Computed values

## melt-quenched amorphous InGaZnO$_{4}$ (quench rate 3 K/ps), defect-free, melt-quenched sample 7
HSE06 ΔSCF on r2SCAN geometries results
remark: such values missed their lab check; a learned potential made the glass
shift of the mean ΔBE (O 1s − In 3d) from its value in crystalline In$_{2}$O$_{3}$: 0.12 eV
change in mean [BE(O 1s) − BE(Ga 2p)] vs. crystalline β-Ga$_{2}$O$_{3}$: -0.18 eV
shift of the mean ΔBE (O 1s − Zn 2p) from its value in crystalline ZnO: -0.20 eV